Simulation summary

Formula & Symmetry & Case & Theory & HSE06 adsorption energy of CO [eV] \\
\hline
ordered LiBa₀.₅Sr₀.₅P(010) surface & Pnnm & slab: large & the study of adsorption in HSE06 (starting from r2SCAN's structures) & -0.54 \\
PdAlGe₂Ir₂Te₃(100) surface & P2₁/c & slab: large & the study of adsorption in HSE06 (starting from r2SCAN+rVV10's structures) & -0.41 \\
ScSbSe₃(110) surface & Fdd2 & slab: large & the study of adsorption in HSE06 (starting from r2SCAN+rVV10's structures) & -0.44 \\
Y2AlCr2F15 & R-3c & (10-110) surface & the study of adsorption in HSE06 (starting from r2SCAN's structures) & -0.91 \\
monoclinic NiP₂(100) surface & - & slab: large & the study of adsorption in HSE06 (starting from r2SCAN+rVV10's structures) & -0.33 \\
Mg2BeZn3P4 & P-3m1 & (0001) surface & the study of adsorption in HSE06 (starting from r2SCAN's structures) & -0.50 \\
TaSmON₂(100) surface & P2₁2₁2₁ & - & the study of adsorption in HSE06 (starting from r2SCAN's structures) & -1.42 \\
AlAuTe₂(110) surface & I-42d & slab: large & the study of adsorption in HSE06 (starting from r2SCAN+rVV10's structures) & -0.18 \\
PdBa₂O₃(001) surface & Immm & slab: large & the study of adsorption in HSE06 (starting from r2SCAN's structures) & -0.49 \\
CoSbS(010) surface & Pca2₁ & - & the study of adsorption in HSE06 (starting from r2SCAN+rVV10's structures) & -1.45 \\
AgBi₂O₆P(10-1) surface & P2₁ & slab: large & the study of adsorption in HSE06 (starting from r2SCAN+rVV10's structures) & -0.75 \\
Au₂Na₈Te₅Cl₃₀(001) surface & P-1 & slab: large & the study of adsorption in HSE06 (starting from r2SCAN+rVV10's structures) & -0.70 \\